Relaxed structures from a DFT study of the gas-phase ligand exchange Hf(CH3O)2(CH3)2 + Al(CH3)3 → Hf(CH3O)(CH3)3 + Al(CH3O)(CH3)2

They can include metastable forms and fragments. Learned potentials proposed many of the starting structures.

A free molecule (4 C, 12 H, 1 Hf and 2 O atoms, singlet), relaxed in ωB97X-D3(BJ):
19
pbc="F F F"
Hf -0.09 -0.127 0.292
C 1.26 -0.788 1.943
H 1.056 -0.22 2.87
H 1.107 -1.858 2.175
H 2.333 -0.657 1.713
C -2.17 -0.494 1.015
H -2.373 0.074 1.942
H -2.323 -1.564 1.248
H -2.947 -0.208 0.283
C 0.35 3.101 -0.312
H 0.652 3.192 -1.37
H -0.574 3.687 -0.164
H 1.144 3.544 0.314
O 0.142 1.763 0.035
C 0.496 -1.91 -2.437
H 1.356 -2.591 -2.317
H -0.377 -2.508 -2.751
H 0.732 -1.193 -3.243
O 0.227 -1.243 -1.239

A free molecule (4 C, 12 H, 1 Hf and 1 O atoms, singlet), relaxed in ωB97X-D3(BJ):
18
pbc="F F F"
Hf -0.016 -0.252 0.157
C 1.113 -1.886 -0.85
H 2.188 -1.657 -0.963
H 0.723 -2.119 -1.858
H 1.042 -2.816 -0.253
C 0.839 0.024 2.195
H 1.91 0.299 2.177
H 0.314 0.802 2.779
H 0.758 -0.92 2.768
C -2.132 -0.91 0.38
H -2.624 -1.109 -0.59
H -2.175 -1.851 0.963
H -2.756 -0.171 0.915
C 0.166 2.554 -1.59
H 0.565 3.373 -0.968
H -0.833 2.848 -1.953
H 0.829 2.423 -2.462
O 0.089 1.369 -0.85

The products' complex (1 Al, 7 C, 21 H, 1 Hf and 2 O atoms, singlet), relaxed in ωB97X-D3(BJ):
32
pbc="F F F"
Hf 0.332 -1.202 0.562
C 1.314 -2.749 -0.687
H 0.921 -2.795 -1.719
H 1.185 -3.752 -0.24
H 2.401 -2.559 -0.761
C -1.254 -2.37 1.644
H -0.748 -3.144 2.253
H -1.943 -2.908 0.966
H -1.878 -1.778 2.339
C -2.681 -0.1 -0.124
H -3.157 0.552 -0.876
H -3.017 -1.133 -0.29
H -3.001 0.221 0.879
O -1.267 -0.018 -0.245
C 2.415 1.065 -0.506
H 3.135 0.236 -0.435
H 2.605 1.771 0.319
H 2.574 1.582 -1.467
O 1.089 0.567 -0.435
Al -0.426 1.487 -0.892
C 1.614 -0.754 2.323
H 1.292 0.17 2.837
H 2.674 -0.613 2.041
H 1.578 -1.571 3.067
C -0.639 1.666 -2.828
H -0.443 0.719 -3.36
H -1.659 1.988 -3.102
H 0.045 2.424 -3.249
C -0.718 3.007 0.308
H -1.749 3.396 0.24
H -0.051 3.856 0.074
H -0.542 2.739 1.365

An intermediate (1 Al, 7 C, 21 H, 1 Hf and 2 O atoms, singlet), relaxed in ωB97X-D3(BJ):
32
pbc="F F F"
Hf -0.047 -1.174 -0.307
C 0.226 -2.401 1.522
H -0.018 -1.809 2.424
H -0.465 -3.263 1.499
H 1.247 -2.798 1.653
C -1.954 -2.069 -1.056
H -2.759 -2.053 -0.299
H -1.779 -3.128 -1.321
H -2.343 -1.575 -1.965
C -2.454 1.039 0.037
H -3.075 0.293 -0.476
H -2.832 1.185 1.062
H -2.511 1.996 -0.506
O -1.102 0.596 0.083
C 1.994 -2.017 -2.753
H 1.462 -1.95 -3.717
H 2.801 -1.262 -2.748
H 2.456 -3.016 -2.68
O 1.117 -1.808 -1.687
Al 0.24 1.711 0.718
C 0.34 3.28 -0.46
H 0.392 3.001 -1.527
H -0.529 3.951 -0.342
H 1.234 3.892 -0.245
C -0.008 1.915 2.654
H -0.059 0.94 3.172
H -0.937 2.46 2.902
H 0.818 2.482 3.118
C 1.811 0.459 0.316
H 2.079 -0.452 0.883
H 2.185 0.343 -0.715
H 2.471 1.229 0.758

The reactants' complex (1 Al, 7 C, 21 H, 1 Hf and 2 O atoms, singlet), relaxed in ωB97X-D3(BJ):
32
pbc="F F F"
Hf 0.733 0.482 -0.076
C 2.628 -0.297 0.855
H 3.006 0.386 1.638
H 2.491 -1.285 1.329
H 3.434 -0.405 0.107
C -1.815 0.476 -0.601
H -2.513 1.007 0.069
H -2.423 -0.041 -1.366
H -1.303 1.268 -1.175
C 0.362 3.579 1.019
H 1.066 4.275 0.529
H -0.666 3.891 0.761
H 0.487 3.674 2.112
O 0.598 2.269 0.608
C 1.431 0.541 -3.296
H 1.408 -0.522 -3.598
H 0.658 1.08 -3.872
H 2.416 0.956 -3.571
O 1.209 0.674 -1.927
Al -1.29 -1.196 0.457
C -2.79 -2.381 0.837
H -2.487 -3.228 1.475
H -3.603 -1.852 1.362
H -3.219 -2.805 -0.086
C 0.192 -2.027 -0.657
H 1.197 -1.717 -0.992
H -0.33 -2.335 -1.58
H 0.384 -2.94 -0.066
C -0.371 -0.441 2.107
H -1.271 -0.094 2.648
H 0.006 -1.336 2.632
H 0.376 0.343 2.316
